Calculated properties

BaGeSb [P-6m2, hexagonal] by HSE06 hybrid DFT (remark: doubtful) → D(E) averaged from about 0.2 eV below to about 0.2 eV above E_F 0.350 states/eV per atom, ⟨v_F⟩ 8.095 10⁵ m/s
Ga3AsS2 [Immm] by HSE06 hybrid DFT → D(E) averaged from about 0.2 eV below to about 0.2 eV above E_F 0.218 states/eV per atom, shear modulus (VRH average) 38.64 GPa, E_VRH 98.60 GPa, ν (Hill average) 0.276, aggregate compressional wave velocity V_P 4.848 km s⁻¹, polycrystalline shear wave velocity 2.698 km s⁻¹
AgSn2Sb [R-3m, rhombohedral] by r2SCAN meta-GGA → D(E) averaged from about 0.2 eV below to about 0.2 eV above E_F 0.394 states/eV per atom, ⟨v_F⟩ 10.04 10⁵ m/s, Drude plasma energy ħω_p averaged over directions 7.162 eV, Drude plasma frequency for light polarized in the basal plane 6.963 eV, Drude plasma energy ħω_p along the c axis 7.543 eV, direction-averaged ρλ 11.79 10⁻¹⁶ Ω m²
V3Nb3Pt2 [R32, rhombohedral], constrained to the Ta3Nb3Pt2 lattice by BLYP → D(E) averaged from about 0.2 eV below to about 0.2 eV above E_F 1.378 states/eV per atom, spin polarisation in the vicinity of the Fermi level 23.18 %, highest spin moment of any atom 0.454 Bohr magnetons
half-Heusler ErPtBi, +2% equibiaxial strain in (001) by r2SCAN meta-GGA (remark: doubtful: the differences between the cells may be largely numerical noise or rounding) → D(E) averaged from about 0.2 eV below to about 0.2 eV above E_F 2.450 states/eV per atom, ⟨v_F⟩ 0.375 10⁵ m/s, spin polarisation in the vicinity of the Fermi level -96.27 %
cobalt monoboride [Pnma, orthorhombic] by r2SCAN+rVV10 → D(E) averaged from about 0.2 eV below to about 0.2 eV above E_F 0.186 states/eV per atom
Nb3Ru [Immm] by SCAN+rVV10 → D(E) averaged from about 0.2 eV below to about 0.2 eV above E_F 0.559 states/eV per atom, ⟨v_F⟩ 5.573 10⁵ m/s, structural energy difference relative to the P4/mmm form 22.92 meV per atom
La2NiO2 [I4/mmm, tetragonal], constrained to the La2NiN2 lattice by r2SCAN+rVV10 → D(E) averaged from about 0.2 eV below to about 0.2 eV above E_F 0.473 states/eV per atom
BaFeRhP2 [I-4m2, tetragonal], ε_[001] = +1%, uniaxial by DFT-LDA → D(E) averaged from about 0.2 eV below to about 0.2 eV above E_F 0.455 states/eV per atom
W2CuNi [Pmm2, orthorhombic] by r2SCAN meta-GGA → D(E) averaged from about 0.2 eV below to about 0.2 eV above E_F 0.673 states/eV per atom, ⟨v_F⟩ 3.555 10⁵ m/s
YNiP2 [I-4m2, tetragonal] by SOGGA11 → D(E) averaged from about 0.2 eV below to about 0.2 eV above E_F 0.344 states/eV per atom, ⟨v_F⟩ 5.672 10⁵ m/s, Drude plasma energy ħω_p averaged over directions 4.218 eV, Drude plasma frequency for light polarized in the basal plane 4.168 eV, Drude plasma energy ħω_p along the c axis 4.315 eV, direction-averaged ρλ 16.50 10⁻¹⁶ Ω m²
AgAl7 [C2/m, monoclinic] by AM05 → D(E) averaged from about 0.2 eV below to about 0.2 eV above E_F 0.379 states/eV per atom